First-principles data

Crystal & Symmetry & Case & Functional & Result \\
\hline
Al4N3Sb & P-4m2 & - & rSCAN & calculated band gap E$_g$ 0.00 eV \\
Ge$_2$SnTe$_4$ & #12 & - & PBEsol & ΔE$_f$ -0.09 eV per atom \\
Au$_6$Si$_2$O$_7$ & #12 & lattice fixed to that of Ag$_6$Si$_2$O$_7$ & r2SCAN & calculated band gap E$_g$ 0.00 eV \\
Nb$_3$Ir$_3$Ge$_2$Si & #189 & - & PBEsol & ΔE$_f$ -0.61 eV per atom \\